DFT results

Sn5Ge3Si4 (Pm), bismuth replacing tin (site 5 of 5), site fraction 1/10
functional: r2SCAN+rVV10+SOC
DOS near EF (about ±0.4 eV): 0.182 states/eV per atom

NiAu7 (Fm-3m)
functional: DFT (r2SCAN)
a-axis lattice constant: 8.117 Å

TaPd9Ga2 (P4/mmm), aluminum replacing gallium, site fraction 1/8
functional: hybrid DFT (HSE06)
DOS near EF (about ±0.4 eV): 0.247 states/eV per atom

tetragonal LaNbO4, cerium replacing lanthanum, 25% Ce-doped
functional: hybrid DFT (HSE06)
M_tot per cell: 1 μB
maximum local spin moment: 0.951 μB

RuNi2Cu (R3m), (11-20) surface, 5.1 Å film
functional: GAM
remark: doubtful: it includes the strain energy of another functional's geometry
specific surface energy: 2.25 J/m2

SrMgAl4 (P6/mmm)
functional: DFT (r2SCAN)
ΔHf: -0.16 eV atom⁻¹

thiospinel FeRh2S4
functional: DFT (r2SCAN)
V/N: 15.8 A^3/atom

Sc2VAlO6 (R3)
functional: hybrid DFT (HSE06)
calculated HOMO-LUMO gap: 3.039 eV
maximum local spin moment: 1.623 μB

LaSc2Rh9 (C2/m)
functional: TM
DOS near EF (about ±0.4 eV): 1.006 states/eV per atom

Au4CuGa (010) (Cmmm), 21.7 Å slab
functional: DFT-PBEsol
work function Φ: 4.97 eV

ordered PdTe0.5SeS0.5 (100) (P21), 6.1 Å slab
functional: hybrid DFT (HSE06)
calculated electronic band gap: 1.47 eV

CdAl4Sb4S (R3m)
functional: WC
me*: 0.12 m_0

PbSnTe2 (Amm2)
functional: rev-vdW-DF2
remark: doubtful: the gap is so narrow that the bands may be inverted
harmonic average of the effective mass of holes over crystal directions: 0.133 m_0
experiment: Pb0.50Sn0.50Te (alloy): hole mass = 0.385 m_e (4.5e+20 carriers per cm³, 77 K, electric susceptibility mass, p-type, infrared reflectivity)

YbZn11 (I41/amd)
functional: DFT (r2SCAN)
remark: doubtful
DOS near EF (about ±0.4 eV): 0.940 states/eV per atom

Zr5In3, (110) film, about 8 Å thick ({101} on the underlying tetragonal axes), with Al for the outermost In
functional: DFT-PBEsol
DOS near EF (about ±0.2 eV): 1.366 states/eV per atom

ordered Y2Hf0.5Zr0.5As2.5P0.5 (Cm)
functional: DFT (r2SCAN)
avg. distance from Hf to its 6 NNs: 2.730 Å
avg. distance from Zr to its 6 NNs: 2.759 Å

Hf2Si (100) (I4/mcm), 9.8 Å slab
functional: DFT-PBEsol
work function Φ: 3.09 eV

CuTi2Te4 (I41/amd), chromium replacing copper, site fraction 1/4
functional: DFT (r2SCAN)
DOS near EF (about ±0.4 eV): 0.499 states/eV per atom
spin polarisation near the Fermi level: 80.91 %
M_tot per cell: 9.088 μB
maximum local spin moment: 3.842 μB

La2GeI2 (R-3m), two-dimensional crystal, number of layers: 3
functional: r2SCAN+D3(BJ)-ATM
calculated electronic band gap: 0.64 eV

NiB4 (11-20) (R-3m), 8.7 Å slab
functional: DFT-PBEsol
specific surface energy: 2.51 J/m2

Sc2SbBi (P63/mmc)
functional: DFT (r2SCAN)
DOS near EF (about ±0.4 eV): 0.226 states/eV per atom

LiSrBi (P4/nmm), (100) surface, 4.8 Å film
functional: DFT-PBEsol
calculated electronic band gap: 0.45 eV

Sc3HfSn2C2 (P3m1), neutral Sc-on-Hf antisite, 32-atom cell
functional: DFT (r2SCAN)
DOS near EF (about ±0.4 eV): 0.331 states/eV per atom

Nb3Cr (110) (Fm-3m), 4.5 Å slab
functional: hybrid DFT (HSE06)
work function Φ: 4.35 eV

TiNb3C2As2 (P3m1), Ag substituting for Ti, 1 in 4
functional: EV93
DOS near EF (about ±0.4 eV): 0.333 states/eV per atom

Ba3TaSn2O9 (P4/mmm), fluorine replacing oxygen (site 4 of 4), site fraction 1/18
functional: DFT-PBEsol
DOS near EF (about ±0.4 eV): 0.123 states/eV per atom

Hf4W2Al5Sn (Cm), close pair
functional: hybrid DFT (HSE06)
DOS near EF (about ±0.4 eV): 0.422 states/eV per atom

In5GaN4Sb2 (Cm)
functional: PET-OMat-S (machine-learned potential)
B0: 77 GPa

Sc3CoAl5 (Amm2), nickel replacing cobalt, site fraction 1/4
functional: optPBE-vdW
DOS near EF (about ±0.4 eV): 0.515 states/eV per atom

W2Co3CuNi2 (C2)
functional: DFT-PBEsol
DOS near EF (about ±0.4 eV): 0.706 states/eV per atom
W2Co3Ni3–W2Co3Cu3 mixing energy (R32 endmembers as reference): -9.422 meV/atom

Ti3Ir2NiInAl2 (Amm2), (010) surface, 12.5 Å film
functional: DFT (r2SCAN)
work function Φ: 4.33 eV

Fe5PtPdNi3 (P4mm)
functional: hybrid DFT (HSE06)
remark: doubtful: it includes the strain energy of another functional's geometry
ΔHf: -0.24 eV atom⁻¹